Task: estimate the DFT-r2SCAN result for an Y2IrGe(010) slab (P2_1/m, monoclinic) (film thickness 8.2 Å).
Answer: surface energy 1.3 J/m²

Task: estimate the r2SCAN+SOC result for a BaSrMgPd(11-20) slab (R3m, rhombohedral) (film thickness 11.4 Å).
Answer: surface energy 0.4 J/m²

Task: estimate the DFT-HSE06 result for the (010) surface of MgY2HfO6 (P21/c) (8.5 Å film).
Answer: surface energy 1.4 J/m²

Q: What does DFT-HSE06 give for an Y3Ag2In(110) slab (P4/mmm, tetragonal) (film thickness 7.6 Å) (remark: doubtful: it includes the strain energy of another functional's geometry)?
A: The surface energy is 1.1 J/m².

Q: What does vdW-DF3-opt1 give for the (010) surface of SrCF (C2/m) (10.2 Å film) (remark: doubtful: it includes the strain energy of another functional's geometry)?
A: The surface energy is 0.8 J/m².

Task: estimate the SG4 result for a Sr2Pd2Ga(100) slab (Fdd2, orthorhombic) (film thickness 7.6 Å) (remark: doubtful: it includes the strain energy of another functional's geometry).
Answer: surface energy 1.0 J/m²

Task: estimate the DFT-r2SCAN result for the (101) surface of Ti5Sb3 (I4/mcm) (4.8 Å film).
Answer: surface energy 1.0 J/m²

Task: estimate the DFT-PBEsol result for the (010) surface of Ni2Zr3Ge4 (C2/m) (6.0 Å film).
Answer: surface energy 1.8 J/m²

Q: What does DFT-r2SCAN give for the (110) surface of Pb3Sn2S3Se2 (I4mm) (8.9 Å film)?
A: The surface energy is 0.2 J/m².

Task: estimate the DFT-HSE06 result for a La4Bi2AsN2(010) slab (C2/m, monoclinic) (film thickness 8.3 Å) (remark: doubtful: it includes the strain energy of another functional's geometry).
Answer: surface energy 0.7 J/m²

Q: What does DFT (LDA) give for a CsRh2As2(101) slab (I4/mmm, tetragonal) (film thickness 3.8 Å) (remark: doubtful: it includes the strain energy of another functional's geometry)?
A: The surface energy is 1.1 J/m².

Task: estimate the rMS-RPBEl result for a ScTiCo2(110) slab (P4/mmm, tetragonal) (film thickness 6.3 Å) (remark: doubtful: it includes the strain energy of another functional's geometry).
Answer: surface energy 2.0 J/m²

Q: What does DFT-PBEsol give for a Rh4Co(10-11) slab (R-3m, rhombohedral) (film thickness 6.9 Å)?
A: The surface energy is 2.8 J/m².

Task: estimate the DFT-r2SCAN result for a Ca4Au2Ge(10-11) slab (R-3m, rhombohedral) (film thickness 8.6 Å).
Answer: surface energy 0.7 J/m²

Q: What does SevenNet-0 (machine-learned potential) give for the (0001) surface of BaMg3 (P63/mmc) (5.4 Å film)?
A: The surface energy is 0.3 J/m².

Task: estimate the DFT-PBEsol result for the (10-11) surface of Dy2AuAl6Si4 (R-3m) (3.6 Å film) (remark: not the ground state).
Answer: surface energy 1.2 J/m²